1. the aqueous cleavage of the Al-As bond of Al(OH)2(H2O)-AsH2 (a cluster model of AlAs) by OH⁻, 3 further explicit waters, etchant at 1 mol/L, hydrolysis: ωB97M-V/SMD//B3LYP-D4 (remark: this method missed its lab check; the change with temperature is unreliable; the metal has fewer neighbors than in many solids, so may react far more easily than its film; the metal may hold too few waters; ωB97M-V's barriers on metals are below measured ones) Gibbs energy barrier at 80 °C (largest rise from the reactants or any minimum reached first) 21.7 kJ/mol, log10 of the Eyring rate per bond in s⁻¹ (80 °C, 1 mol/L of etchant) 9.7
2. aqueous cleavage of the Ge-S bond of Ge(OH)3-SGeH3 (a cluster model of sulfur-passivated germanium) by HF, associative attack at 1 molar etchant, with 3 more water molecules included explicitly: ωB97M-V/SMD//B3LYP-D4 (remark: this method missed its lab check; the change with temperature is unreliable) Gibbs energy barrier at 80 °C (largest rise from the reactants or any minimum reached first) 81.0 kJ/mol, log10 of the Eyring rate per bond in s⁻¹ (80 °C, 1 mol/L of etchant) 0.9
3. NH3-promoted aqueous hydrolysis of the Si-H bond of the native-oxide-on-silicon model cluster Si(OSiH3)2(SiH3)-H, associative attack at 1 molar etchant, with 3 more water molecules included explicitly: ωB97M-V/SMD//B3LYP-D4 (remark: this method missed its lab check; the change with temperature is unreliable) Gibbs energy barrier at 80 °C (largest rise from the reactants or any minimum reached first) 75.5 kJ/mol, log10 of the Eyring rate per bond in s⁻¹ (80 °C, 1 mol/L of etchant) 1.7
4. the aqueous cleavage of the Sn-O bond of Sn(OH)3-OSn(OH)2CH3 (a cluster model of a tin-oxo resist) by HCl, 3 further explicit waters, etchant at 1 mol/L, its parts already together, a path on which the metal first binds the new group: ωB97M-V/SMD//B3LYP-D4 (remark: this method missed its lab check; the change with temperature is unreliable; the metal has fewer neighbors than in many solids, so may react far more easily than its film; the metal may hold too few waters; ωB97M-V's barriers on metals are below measured ones; forms with a further bridge, which can be much lower, were left out) Gibbs energy barrier at 80 °C (largest rise from the reactants or any minimum reached first) 37.2 kJ/mol, log10 of the Eyring rate per bond in s⁻¹ (80 °C, 1 mol/L of preassociated etchant) 7.4
5. aqueous cleavage of the Si-C bond of Si(OH)2-CH2 in the ring Si(OH)2CH2(SiH2CH2) (a cluster model of SiC or SiCO) by HF2⁻, associative attack at 1 molar etchant, with 3 more water molecules included explicitly: ωB97M-V/SMD//B3LYP-D4 (remark: this method missed its lab check; the change with temperature is unreliable) Gibbs energy barrier at 80 °C (largest rise from the reactants or any minimum reached first) 87.0 kJ/mol, log10 of the Eyring rate per bond in s⁻¹ (80 °C, 1 mol/L of etchant) 0.0
6. attack by the O atom of aqueous NH2OH on ZrO2 (modeled by the Zr(OH)3-OZr(OH)3 cluster) with rupture of the Zr–O bond, microsolvated by 3 extra waters, 1 mol/L etchant, metal binds the entering ligand first: ωB97M-V/SMD//B3LYP-D4 (remark: this method missed its lab check; the change with temperature is unreliable; the metal has fewer neighbors than in many solids, so may react far more easily than its film; the metal may hold too few waters; ωB97M-V's barriers on metals are below measured ones; forms with a further bridge, which can be much lower, were left out) Gibbs energy barrier at 80 °C (largest rise from the reactants or any minimum reached first) 54.6 kJ/mol, log10 of the Eyring rate per bond in s⁻¹ (80 °C, 1 mol/L of etchant) 4.8
7. HF-induced Zr–O bond scission in ZrF3-OSi(OH)3 (a cluster representing zirconium silicate) in water, microsolvated by 3 extra waters, 1 mol/L etchant, metal binds the entering ligand first: ωB97M-V/SMD//B3LYP-D4 (remark: this method missed its lab check; the change with temperature is unreliable; the metal has fewer neighbors than in many solids, so may react far more easily than its film; the metal may hold too few waters; ωB97M-V's barriers on metals are below measured ones; forms with a further bridge, which can be much lower, were left out) Gibbs energy barrier at 80 °C (largest rise from the reactants or any minimum reached first) 31.0 kJ/mol, log10 of the Eyring rate per bond in s⁻¹ (80 °C, 1 mol/L of etchant) 8.3
8. wet-etch step in which OH⁻(aq) breaks the Si-Si bond of Si(OH)3-Si(SiH3)(GeH3)2 (cluster model of SiGe), associative attack at 1 molar etchant, with 3 more water molecules included explicitly: ωB97M-V/SMD//B3LYP-D4 (remark: this method missed its lab check; the change with temperature is unreliable) Gibbs energy barrier at 80 °C (largest rise from the reactants or any minimum reached first) 53.2 kJ/mol, log10 of the Eyring rate per bond in s⁻¹ (80 °C, 1 mol/L of etchant) 5.0
9. aqueous cleavage of the Si-N bond of Si(OSi(OH)3)(OH)2-NHSiH3 (a cluster model of nitride with silica on it) by HO2⁻ (keeping its O-O bond), associative attack at 1 molar etchant, with 3 more water molecules included explicitly: ωB97M-V/SMD//B3LYP-D4 (remark: this method missed its lab check; the change with temperature is unreliable; ωB97M-V's Si-N barriers are far below those from measured etch rates) Gibbs energy barrier at 80 °C (largest rise from the reactants or any minimum reached first) 41.8 kJ/mol, log10 of the Eyring rate per bond in s⁻¹ (80 °C, 1 mol/L of etchant) 6.7
10. silicon–chlorine bond cleavage by HF in aqueous media on a halogen-etched silicon surface modeled as a Si(SiH3)3–Cl cluster, no further explicit waters, etchant at 1 mol/L, direct path with no adduct: ωB97M-V/SMD//B3LYP-D4 (remark: this method missed its lab check; the change with temperature is unreliable) Gibbs energy barrier at 80 °C (largest rise from the reactants or any minimum reached first) 158.3 kJ/mol, log10 of the Eyring rate per bond in s⁻¹ (80 °C, 1 mol/L of etchant) -10.6
11. aqueous GeH2F-SiH3 + OH⁻ reaction (Ge–Si cleavage, SiGe cluster model), associative attack at 1 molar etchant, with 3 more water molecules included explicitly: ωB97M-V/SMD//B3LYP-D4 (remark: this method missed its lab check; the change with temperature is unreliable; ωB97M-V's barriers for Ge and SiGe are far above those from measured etch rates) Gibbs energy barrier at 80 °C (largest rise from the reactants or any minimum reached first) 93.3 kJ/mol, log10 of the Eyring rate per bond in s⁻¹ (80 °C, 1 mol/L of etchant) -0.9
12. reaction in which aqueous acid, as H3O⁺, hydrolyzes the Ge–N bond of a GeF3-NH2 cluster mimicking an oxidized germanium nitride surface, associative attack at 1 molar etchant, with 3 more water molecules included explicitly: ωB97M-V/SMD//B3LYP-D4 (remark: this method missed its lab check; the change with temperature is unreliable) Gibbs energy barrier at 80 °C (largest rise from the reactants or any minimum reached first) 101.2 kJ/mol, log10 of the Eyring rate per bond in s⁻¹ (80 °C, 1 mol/L of etchant) -2.1, Gibbs energy barrier at 160 °C (largest rise from the reactants or any minimum reached first) 101.6 kJ/mol, log10 of the Eyring rate per bond in s⁻¹ (160 °C, 1 mol/L of etchant) 0.7
13. reaction of Si(OH)3-OH with HF in water that breaks the Si-O bond, associative attack at 1 molar etchant, with 6 more water molecules included explicitly: ωB97M-V/SMD//B3LYP-D4 (remark: this method missed its lab check; the change with temperature is unreliable) Gibbs energy barrier at 80 °C (largest rise from the reactants or any minimum reached first) 69.5 kJ/mol, log10 of the Eyring rate per bond in s⁻¹ (80 °C, 1 mol/L of etchant) 2.6
14. aqueous-phase In–N bond scission by HF + H3O⁺ in the InN model cluster In(OH)F(H2O)-NHIn(OH)2(H2O), route starting with metal binding of the new group, in 1 M pre-associated etchant with 3 extra explicit solvent waters: ωB97M-V/SMD//B3LYP-D4 (remark: this method missed its lab check; the change with temperature is unreliable; the metal has fewer neighbors than in many solids, so may react far more easily than its film; the metal may hold too few waters; ωB97M-V's barriers on metals are below measured ones; forms with a further bridge, which can be much lower, were left out) Gibbs energy barrier at 80 °C (largest rise from the reactants or any minimum reached first) 71.8 kJ/mol, log10 of the Eyring rate per bond in s⁻¹ (80 °C, 1 mol/L of preassociated etchant) 2.2
15. Nb–N bond scission by HF(aq) in the NbO(OH)2-NHNbO(OH)2 cluster model of an oxidized Nb nitride surface, microsolvated by 3 extra waters, 1 mol/L etchant, metal binds the entering ligand first: ωB97M-V/SMD//B3LYP-D4 (remark: this method missed its lab check; the change with temperature is unreliable; the metal has fewer neighbors than in many solids, so may react far more easily than its film; the metal may hold too few waters; ωB97M-V's barriers on metals are below measured ones; forms with a further bridge, which can be much lower, were left out) Gibbs energy barrier at 80 °C (largest rise from the reactants or any minimum reached first) 29.3 kJ/mol, log10 of the Eyring rate per bond in s⁻¹ (80 °C, 1 mol/L of etchant) 8.5
16. Si–N bond rupture upon HF attack on the silicon nitride model compound Si(NH2)2(OH)-NHSiH3 in aqueous media, associative attack at 1 molar etchant, with 2 more water molecules included explicitly: ωB97M-V/SMD//B3LYP-D4 (remark: this method missed its lab check; the change with temperature is unreliable; probably overstates the barrier, as another protonated group would leave first; a deeper minimum may come first, from which it would be higher; ωB97M-V's Si-N barriers are far below those from measured etch rates) Gibbs energy barrier at 80 °C (largest rise from the reactants or any minimum reached first) 51.3 kJ/mol, log10 of the Eyring rate per bond in s⁻¹ (80 °C, 1 mol/L of etchant) 5.3